Calculated properties

We ran r²SCAN on the (110) surface of Fe4Ni5Zn in Pmmm and found that its workfunction is 4.85 eV. When the (001) face of Ti5InSb2 in I4/mcm is calculated with r²SCAN, the workfunction is 3.69 eV. We ran r²SCAN on the (101) surface of LiTiGa6 in P4/mmm and found that its workfunction is 4.15 eV. When the (01-12) face of Ti5Sn2C3 in R-3m is calculated with r²SCAN, the workfunction is 3.93 eV. When the (210) face of HfIrZn in Pnma is calculated with r²SCAN, the workfunction is 4.35 eV. We ran r2SCAN+rVV10 on the (114) face of Sc3Pd4Ge4 in Immm and found that its workfunction is 4.26 eV. When the (221) surface of MgZr3 in Pm-3n is calculated with r²SCAN, the workfunction is 3.51 eV. When the (112) face of Ca5Ag2Bi in I4/mcm is calculated with r²SCAN, the workfunction is 2.68 eV. When the (201) face of PdSnSe in P213 is calculated with r²SCAN, the workfunction is 4.52 eV. We ran r²SCAN on the (110) face of Hf3P in P42/n and found that its workfunction is 3.25 eV. We ran r2SCAN+rVV10 on the (103) face of PrNi2Bi2 in P4/nmm (ISPIN = 1) and found that its workfunction is 4.03 eV. When the (102) face of In2VO5 in Pnma is calculated with r²SCAN, the workfunction is 4.47 eV. When the (11-22) face of Fe10Al6B in P-31m is calculated with r²SCAN, the workfunction is 4.34 eV. When the (332) surface of Sc4CoPt in I422 is calculated with r²SCAN, the workfunction is 3.44 eV. We ran r2SCAN+rVV10 on the (11-20) face of Mg2Ni2Sn in P-3m1 (ISPIN = 1) and found that its workfunction is 4.29 eV. When the (010) surface of MnFeGa in Pnma is calculated with r²SCAN, the workfunction is 4.43 eV. We ran r²SCAN on the (130) surface of Ti3TlN in Cmcm and found that its workfunction is 3.91 eV. When the (111) face of NaRu2O4 in Pnma is calculated with r²SCAN, the workfunction is 4.58 eV. We ran r²SCAN on the (103) face of TiIr3Al2 in P4/mmm and found that its workfunction is 4.87 eV. When the (10-1) surface of La5Pt2O12 in C2/m is calculated with r²SCAN, the workfunction is 3.59 eV. We ran r²SCAN on the (113) face of Hf3CuSi3 in C2/m and found that its workfunction is 4.38 eV. When the (110) face of TaAl in Cmmm is calculated with r²SCAN, the workfunction is 3.78 eV. We ran r²SCAN on the (112) surface of Sm2CdSb4 in P-4m2 and found that its workfunction is 4.51 eV. We ran r²SCAN on the (101) face of NbSi in Cmcm and found that its workfunction is 4.37 eV. We ran r²SCAN on the (10-17) face of Sc2N in R-3m and found that its workfunction is 3.02 eV. We ran r2SCAN+rVV10 on the (01-12) face of Ac3SnSe2 in P-3m1 and found that its workfunction is 2.87 eV. When the (100) face of Sc3AsTe3 in P21/m is calculated with r2SCAN+rVV10, the workfunction is 5.20 eV. When the (10-12) face of Mg2IrSn in P63/mmc is calculated with r²SCAN, the workfunction is 3.85 eV. We ran r²SCAN on the (110) face of Mn3Sn in Fm-3m and found that its workfunction is 4.38 eV. We ran r²SCAN on the (101) face of ScVP in Pnma and found that its workfunction is 3.25 eV. When the (21-30) face of Y4InN3 in P63/mmc is calculated with r²SCAN, the workfunction is 2.50 eV. When the (101) face of Ti3P in P42/n is calculated with r²SCAN, the workfunction is 3.70 eV.